Relaxed structures from a DFT study of P substituting for Si at the coincidence interface of Si-terminated NiSi2(111) with N-terminated TiN(111)

They can include metastable forms and reference structures, such as a clean host or a free molecule. Learned potentials proposed many of the starting structures, and made any amorphous part.

A periodic cell (N48Ni36PSi71Ti36), relaxed in r2SCAN with the first 45 atoms held:
192
Lattice="9.52 3.2978 0 -7.616 6.5957 0 -0.0159 -0.3525 24.9285" pbc="T T T"
Ti 0.306 1.656 19.233
Ti 2.287 3.661 19.218
Ti -0.454 4.377 19.205
Ti -3.348 4.911 19.335
Ti -6.318 5.461 19.349
Ti 3.211 0.944 19.36
Ti -2.504 2.222 19.355
Ti 8.033 2.756 19.421
Ti 5.094 3.204 19.421
Ti 4.212 5.913 19.357
Ti 1.45 6.527 19.365
Ti -1.447 7.036 19.392
N 1.895 2.041 20.399
N -0.888 2.814 20.391
N 1.159 4.834 20.39
N 4.813 1.485 20.456
N 6.697 3.858 20.46
N -1.688 5.34 20.525
N 0.177 7.631 20.457
N 0.099 0.089 20.561
N -3.789 3.319 20.61
N 3.753 4.257 20.557
N -4.71 5.871 20.609
N 3.059 7.093 20.62
Si -4.98 4.329 21.495
Si 1.004 1.163 21.707
Si -1.187 4.036 21.697
Si 2.369 4.491 21.696
Si 6.536 4.207 22.139
Si 0.58 7.601 22.135
Si -3.011 7.752 22.138
Ni -3.132 3.182 22.677
Ni -4.908 6.486 22.681
Ni 2.627 6.594 22.68
Ni 0.74 3.223 22.897
Ni 8.427 3.162 22.915
Ni 4.562 3.312 22.918
Ni -1.251 6.493 22.939
Si -1.142 2.089 23.432
Si 2.664 2.154 23.442
Si 0.696 5.419 23.445
Si 6.453 2.124 23.494
Si -3.08 5.336 23.52
Si 4.481 5.473 23.521
Si 2.723 8.744 23.526
Si -3.09 3.565 0.056
Si -4.929 6.843 0.056
Si 2.666 6.913 0.059
Si 0.753 3.573 0.178
Si 4.53 3.623 0.194
Si 8.421 3.582 0.193
Si -1.174 6.827 0.208
Ni 2.665 2.425 0.896
Ni -1.192 2.489 0.905
Ni 6.458 2.481 0.897
Ni 0.788 5.801 0.902
Ni -3.076 5.734 0.959
Ni 4.541 5.816 0.958
Ni 2.697 9.074 0.958
Si 2.655 4.652 1.649
Si 0.74 1.387 1.667
Si -4.962 4.681 1.731
Si -1.137 4.678 1.661
Si 6.447 4.684 1.676
Si -3.058 7.951 1.68
Si 0.762 7.986 1.663
Si -1.174 2.481 3.238
Si 2.65 2.458 3.23
Si 6.452 2.48 3.243
Si 0.76 5.777 3.226
Si -3.078 5.766 3.266
Si 4.559 5.801 3.264
Si 2.654 9.077 3.262
Ni 0.724 1.392 3.987
Ni 2.66 4.649 3.954
Ni -1.141 4.683 3.977
Ni 6.459 4.677 4.005
Ni -3.071 7.967 4.01
Ni 0.732 7.974 3.979
Ni -4.973 4.694 4.059
Si 2.638 6.855 4.747
Si -3.045 3.577 4.773
Si 0.743 3.574 4.773
Si 4.575 3.586 4.785
Si 8.359 3.58 4.786
Si -5.012 6.902 4.818
Si -1.16 6.856 4.78
Si 2.678 4.677 6.312
Si 0.74 7.928 6.333
Si -3.086 7.977 6.345
Si 0.641 1.419 6.429
Si -1.139 4.627 6.387
Si -5.016 4.712 6.382
Si 6.535 4.728 6.427
Ni 8.354 3.485 7.043
Ni -3.098 3.633 7.016
Ni 0.805 3.626 7.026
Ni 2.638 6.836 6.992
Ni 4.596 3.58 7.067
Ni -5.028 6.929 7.112
Ni -1.194 6.853 7.059
Si -3.111 5.819 7.825
Si 6.47 2.44 7.871
Si 2.669 2.528 7.852
Si 0.737 5.824 7.905
Si 4.536 5.79 7.858
Si 2.636 8.962 7.937
Ni -1.185 2.429 8.322
Si -3.052 3.639 9.285
Si 0.632 3.607 9.31
Si 4.638 3.539 9.43
Si 8.298 3.548 9.379
Si -1.287 6.877 9.472
Si -5.171 7.072 9.532
Ni 6.467 2.428 10.136
Ni 2.692 2.694 10.144
Ni -3.26 5.881 10.067
Ni 0.438 1.566 10.196
Ni 0.467 5.713 10.189
Ni 4.652 5.696 10.163
Ni 2.479 8.969 10.23
Si -5.111 4.615 10.285
P 2.533 4.948 10.361
Si -1.446 2.625 10.748
Si 4.579 1.453 11.189
Si 0.527 7.8 11.245
Si -1.526 5.006 11.327
Si 6.473 4.273 11.417
Si 0.415 1.613 12.318
Si 2.292 3.873 12.317
Si -6.231 5.453 12.312
Si 4.309 6.013 12.3
N 4.759 1.556 12.984
N -1.777 5.335 13.047
N 0.192 7.661 13.016
N 0.24 0.01 13.146
N 1.908 2.273 13.1
N 6.688 3.841 13.128
N 3.786 4.448 13.128
N 3.09 7.129 13.096
N -0.762 2.556 13.25
N 1.138 4.805 13.242
N -4.808 5.955 13.23
N -3.838 3.173 13.268
Ti -0.199 5.979 14.141
Ti -3.098 6.493 14.138
Ti 6.417 2.082 14.169
Ti -2.16 3.714 14.221
Ti 3.647 2.625 14.338
Ti -1.271 0.978 14.36
Ti 5.481 4.811 14.424
Ti 1.614 8.188 14.377
Ti 1.73 0.511 14.518
Ti 0.672 3.264 14.489
Ti -4.939 4.353 14.5
Ti 2.596 5.489 14.505
N -0.573 4.357 15.545
N -1.489 7.061 15.461
N 3.327 1.015 15.578
N 0.385 1.57 15.63
N -2.472 2.111 15.587
N 7.985 2.663 15.573
N 5.166 3.178 15.579
N 2.332 3.775 15.616
N -3.355 4.876 15.561
N -6.274 5.446 15.647
N 1.324 6.566 15.587
N 4.205 5.973 15.664
Ti -1.818 5.43 16.748
Ti 4.849 1.557 16.817
Ti 2.016 2.129 16.841
Ti -0.885 2.659 16.818
Ti 1.034 4.919 16.819
Ti -4.628 5.974 16.846
Ti 0.108 7.637 16.824
Ti 0.087 -0.067 16.861
Ti -3.741 3.212 16.854
Ti 6.724 3.752 16.853
Ti 3.898 4.332 16.866
Ti 2.948 7.118 16.886
N 0.714 3.236 17.991
N -2.139 3.81 18.038
N 1.663 0.469 18.061
N -1.248 1.036 18.081
N 6.432 2.121 18.137
N 3.612 2.621 18.08
N -4.981 4.336 18.107
N 5.472 4.853 18.114
N 2.644 5.429 18.064
N -0.208 6.025 18.06
N -3.049 6.521 18.09
N 1.653 8.198 18.113

A periodic cell (N48Ni36PSi71Ti36), relaxed in r2SCAN with the first 45 atoms held:
192
Lattice="9.52 3.2978 0 -7.616 6.5957 0 -0.0159 -0.3525 24.9285" pbc="T T T"
Ti 0.306 1.656 19.233
Ti 2.287 3.661 19.218
Ti -0.454 4.377 19.205
Ti -3.348 4.911 19.335
Ti -6.318 5.461 19.349
Ti 3.211 0.944 19.36
Ti -2.504 2.222 19.355
Ti 8.033 2.756 19.421
Ti 5.094 3.204 19.421
Ti 4.212 5.913 19.357
Ti 1.45 6.527 19.365
Ti -1.447 7.036 19.392
N 1.895 2.041 20.399
N -0.888 2.814 20.391
N 1.159 4.834 20.39
N 4.813 1.485 20.456
N 6.697 3.858 20.46
N -1.688 5.34 20.525
N 0.177 7.631 20.457
N 0.099 0.089 20.561
N -3.789 3.319 20.61
N 3.753 4.257 20.557
N -4.71 5.871 20.609
N 3.059 7.093 20.62
Si -4.98 4.329 21.495
Si 1.004 1.163 21.707
Si -1.187 4.036 21.697
Si 2.369 4.491 21.696
Si 6.536 4.207 22.139
Si 0.58 7.601 22.135
Si -3.011 7.752 22.138
Ni -3.132 3.182 22.677
Ni -4.908 6.486 22.681
Ni 2.627 6.594 22.68
Ni 0.74 3.223 22.897
Ni 8.427 3.162 22.915
Ni 4.562 3.312 22.918
Ni -1.251 6.493 22.939
Si -1.142 2.089 23.432
Si 2.664 2.154 23.442
Si 0.696 5.419 23.445
Si 6.453 2.124 23.494
Si -3.08 5.336 23.52
Si 4.481 5.473 23.521
Si 2.723 8.744 23.526
Si -3.09 3.57 0.058
Si -4.929 6.851 0.059
Si 2.663 6.918 0.06
Si 0.755 3.576 0.181
Si 4.532 3.63 0.197
Si 8.419 3.587 0.194
Si -1.176 6.831 0.211
Ni 2.67 2.435 0.912
Ni -1.193 2.495 0.906
Ni 6.461 2.484 0.904
Ni 0.787 5.804 0.907
Ni -3.081 5.741 0.966
Ni 4.54 5.825 0.959
Ni 2.696 9.084 0.957
Si 0.74 1.396 1.669
Si -4.968 4.689 1.743
Si -1.14 4.684 1.664
Si 2.657 4.663 1.659
Si 6.445 4.689 1.679
Si -3.054 7.957 1.694
Si 0.765 7.99 1.671
Si -1.173 2.491 3.239
Si 2.657 2.47 3.247
Si 0.761 5.782 3.233
Si 6.455 2.485 3.251
Si -3.083 5.776 3.276
Si 4.56 5.812 3.267
Si 2.653 9.09 3.263
Ni 0.725 1.405 3.993
Ni -1.145 4.693 3.983
Ni 2.67 4.666 3.975
Ni 6.456 4.684 4.008
Ni -3.06 7.974 4.037
Ni 0.741 7.977 3.992
Ni -4.985 4.707 4.074
Si -3.051 3.589 4.768
Si 0.744 3.589 4.774
Si 4.579 3.593 4.806
Si 8.359 3.59 4.784
Si -5.012 6.921 4.833
Si -1.152 6.861 4.803
Si 2.637 6.867 4.785
Si 2.672 4.682 6.319
Si 0.729 7.947 6.333
Si 0.634 1.453 6.442
Si -1.161 4.63 6.391
Si -5.024 4.739 6.385
Si 6.529 4.734 6.421
Si -3.08 7.994 6.375
Ni 8.345 3.501 7.047
Ni -3.122 3.65 7.011
Ni 0.79 3.652 7.03
Ni 4.585 3.595 7.099
Ni -1.172 6.859 7.101
Ni 2.621 6.851 7.076
Ni -5.029 6.953 7.138
Si -3.107 5.834 7.835
Si 4.544 5.802 7.831
Si 6.467 2.46 7.868
Si 2.636 2.563 7.916
Si 0.709 5.781 7.933
Si 2.612 9.041 7.901
Ni -1.139 2.47 8.33
Si -3.032 3.66 9.27
Si 0.691 3.636 9.361
Si 8.299 3.563 9.395
P 4.571 3.628 9.458
Si 2.529 6.749 9.491
Si -1.242 6.928 9.514
Si -5.136 7.1 9.551
Ni 6.399 2.499 10.132
Ni 4.619 5.76 10.106
Ni -3.185 5.939 10.076
Ni 0.462 1.55 10.209
Ni 2.706 2.758 10.2
Ni 0.539 5.747 10.209
Ni 2.515 8.935 10.181
Si -4.952 4.675 10.486
Si -1.421 2.652 10.73
Si 4.55 1.508 11.231
Si 0.494 7.846 11.232
Si -1.458 5.018 11.327
Si 6.522 4.292 11.457
Si 2.312 3.769 12.21
Si 0.415 1.589 12.333
Si -6.216 5.45 12.333
Si 4.307 6.025 12.277
N 4.768 1.56 13.008
N -1.77 5.335 13.04
N 0.195 7.68 13.006
N 6.708 3.837 13.145
N 3.778 4.447 13.065
N 3.077 7.131 13.106
N 0.243 -0.007 13.152
N 1.904 2.218 13.151
N -0.761 2.55 13.248
N 1.163 4.785 13.153
N -3.84 3.171 13.262
N -4.8 5.958 13.258
Ti -0.181 5.966 14.125
Ti -3.09 6.488 14.136
Ti 6.426 2.076 14.178
Ti -2.155 3.711 14.214
Ti 3.631 2.633 14.348
Ti -1.261 0.984 14.383
Ti 0.688 3.28 14.45
Ti 5.473 4.811 14.409
Ti 1.614 8.178 14.378
Ti 1.732 0.522 14.528
Ti -4.942 4.347 14.509
Ti 2.595 5.473 14.451
N -0.571 4.355 15.532
N -1.485 7.057 15.459
N 3.33 1.013 15.586
N 0.383 1.575 15.632
N -2.475 2.111 15.585
N 7.989 2.66 15.578
N 5.167 3.179 15.578
N 2.331 3.776 15.602
N -3.354 4.872 15.559
N 1.328 6.555 15.572
N -6.274 5.441 15.652
N 4.201 5.965 15.654
Ti -1.818 5.431 16.743
Ti 4.848 1.556 16.819
Ti 2.011 2.13 16.84
Ti -0.881 2.664 16.817
Ti 1.036 4.915 16.802
Ti 0.108 7.634 16.822
Ti 0.087 -0.079 16.867
Ti -3.736 3.206 16.85
Ti 6.722 3.751 16.853
Ti 3.898 4.334 16.859
Ti -4.628 5.97 16.851
Ti 2.946 7.105 16.877
N 0.714 3.238 17.989
N -2.139 3.81 18.036
N 1.663 0.469 18.062
N -1.246 1.038 18.078
N 6.434 2.119 18.136
N 3.611 2.621 18.078
N -4.984 4.331 18.104
N 5.47 4.852 18.113
N 2.642 5.425 18.061
N -0.205 6.02 18.055
N -3.048 6.521 18.09
N 1.654 8.193 18.112

A periodic cell (N48Ni36PSi71Ti36), relaxed in r2SCAN with the first 45 atoms held:
192
Lattice="9.52 3.2978 0 -7.616 6.5957 0 -0.0159 -0.3525 24.9285" pbc="T T T"
Ti 0.306 1.656 19.233
Ti 2.287 3.661 19.218
Ti -0.454 4.377 19.205
Ti -3.348 4.911 19.335
Ti -6.318 5.461 19.349
Ti 3.211 0.944 19.36
Ti -2.504 2.222 19.355
Ti 8.033 2.756 19.421
Ti 5.094 3.204 19.421
Ti 4.212 5.913 19.357
Ti 1.45 6.527 19.365
Ti -1.447 7.036 19.392
N 1.895 2.041 20.399
N -0.888 2.814 20.391
N 1.159 4.834 20.39
N 4.813 1.485 20.456
N 6.697 3.858 20.46
N -1.688 5.34 20.525
N 0.177 7.631 20.457
N 0.099 0.089 20.561
N -3.789 3.319 20.61
N 3.753 4.257 20.557
N -4.71 5.871 20.609
N 3.059 7.093 20.62
Si -4.98 4.329 21.495
Si 1.004 1.163 21.707
Si -1.187 4.036 21.697
Si 2.369 4.491 21.696
Si 6.536 4.207 22.139
Si 0.58 7.601 22.135
Si -3.011 7.752 22.138
Ni -3.132 3.182 22.677
Ni -4.908 6.486 22.681
Ni 2.627 6.594 22.68
Ni 0.74 3.223 22.897
Ni 8.427 3.162 22.915
Ni 4.562 3.312 22.918
Ni -1.251 6.493 22.939
Si -1.142 2.089 23.432
Si 2.664 2.154 23.442
Si 0.696 5.419 23.445
Si 6.453 2.124 23.494
Si -3.08 5.336 23.52
Si 4.481 5.473 23.521
Si 2.723 8.744 23.526
Si -3.083 3.566 0.058
Si -4.923 6.849 0.061
Si 2.669 6.917 0.062
Si 0.764 3.575 0.182
Si 4.539 3.628 0.199
Si 8.427 3.584 0.195
Si -1.171 6.828 0.212
Ni 2.678 2.433 0.917
Ni -1.182 2.493 0.906
Ni 6.468 2.48 0.907
Ni 0.792 5.803 0.908
Ni -3.075 5.734 0.967
Ni 4.549 5.823 0.962
Ni 2.704 9.081 0.962
Si 0.749 1.393 1.674
Si -1.132 4.681 1.668
Si 2.664 4.663 1.66
Si 6.456 4.687 1.678
Si -3.046 7.95 1.695
Si 0.774 7.987 1.679
Si -4.961 4.686 1.75
Si -1.154 2.486 3.24
Si 0.772 5.78 3.237
Si 2.672 2.465 3.252
Si 6.471 2.477 3.255
Si -3.071 5.765 3.278
Si 4.575 5.806 3.271
Si 2.667 9.085 3.27
Ni 0.742 1.399 4
Ni -1.132 4.686 3.988
Ni 2.68 4.668 3.975
Ni 6.48 4.679 4.005
Ni -3.045 7.958 4.035
Ni 0.758 7.971 4.004
Ni -4.973 4.699 4.087
Si -3.037 3.581 4.775
Si 0.762 3.584 4.781
Si 4.595 3.586 4.784
Si 8.378 3.585 4.799
Si -4.997 6.913 4.846
Si -1.136 6.854 4.812
Si 2.652 6.862 4.806
Si 2.694 4.679 6.322
Si -1.14 4.621 6.398
Si -5.006 4.727 6.401
Si 6.55 4.722 6.421
Si 0.748 7.94 6.351
Si -3.062 7.981 6.375
Si 0.656 1.447 6.455
Ni -3.106 3.635 7.017
Ni 0.816 3.644 7.034
Ni 8.363 3.491 7.065
Ni 4.605 3.582 7.057
Ni 2.646 6.846 7.106
Ni -1.15 6.852 7.112
Ni -5.015 6.944 7.155
Si -3.089 5.827 7.835
Si 6.457 2.469 7.894
Si 2.683 2.572 7.939
Si 0.736 5.772 7.948
Si 4.568 5.76 7.862
Si 2.631 9.034 7.939
Ni -1.125 2.469 8.331
Si -3.005 3.665 9.273
Si 0.702 3.625 9.355
Si 8.325 3.553 9.405
Si 4.615 3.606 9.495
Si 2.565 6.756 9.519
Si -1.2 6.908 9.517
Si -5.111 7.098 9.56
Ni 6.481 2.46 10.146
Ni 4.655 5.779 10.127
Ni -3.156 5.959 10.075
Ni 0.464 1.545 10.199
Ni 2.688 2.741 10.223
Ni 0.578 5.725 10.226
Ni 2.557 8.945 10.244
Si -4.885 4.677 10.527
Si -1.412 2.64 10.744
Si 4.574 1.542 11.2
Si -1.439 5.011 11.325
Si 0.51 7.809 11.252
Si 6.486 4.303 11.413
Si 2.311 3.781 12.206
Si 0.438 1.576 12.321
P -6.158 5.432 12.323
Si 4.323 6.031 12.267
N 4.765 1.563 12.989
N -1.769 5.333 13.035
N 0.207 7.672 13.02
N 0.291 -0.048 13.133
N 6.69 3.845 13.12
N 3.767 4.475 13.064
N 3.082 7.195 13.064
N 1.91 2.218 13.15
N -0.755 2.527 13.231
N 1.161 4.788 13.154
N -4.839 5.955 13.222
N -3.846 3.181 13.269
Ti -0.185 5.965 14.13
Ti -3.077 6.502 14.137
Ti 6.416 2.082 14.169
Ti -2.157 3.717 14.215
Ti 3.629 2.629 14.342
Ti -1.288 0.988 14.37
Ti 0.681 3.274 14.439
Ti 5.468 4.811 14.405
Ti 1.606 8.186 14.39
Ti 1.722 0.531 14.547
Ti -4.941 4.344 14.521
Ti 2.589 5.455 14.468
N -0.573 4.353 15.528
N -1.49 7.057 15.45
N 3.331 1.011 15.58
N 0.375 1.576 15.629
N -2.476 2.109 15.579
N 7.985 2.663 15.573
N 5.164 3.179 15.573
N 2.328 3.779 15.598
N -3.355 4.874 15.557
N 1.327 6.558 15.573
N -6.277 5.442 15.653
N 4.197 5.968 15.653
Ti -1.822 5.428 16.739
Ti 4.846 1.556 16.814
Ti 2.014 2.132 16.833
Ti -0.88 2.66 16.813
Ti -3.738 3.205 16.844
Ti 1.03 4.915 16.804
Ti 0.101 7.634 16.819
Ti 0.086 -0.077 16.869
Ti 6.723 3.75 16.851
Ti 3.899 4.338 16.857
Ti -4.629 5.971 16.851
Ti 2.944 7.109 16.881
N 0.713 3.237 17.988
N -2.138 3.809 18.034
N 1.663 0.471 18.06
N -1.248 1.038 18.077
N 6.431 2.119 18.136
N 3.611 2.623 18.077
N -4.982 4.331 18.103
N 5.47 4.852 18.112
N 2.641 5.425 18.06
N -0.208 6.02 18.055
N -3.048 6.522 18.089
N 1.65 8.193 18.112
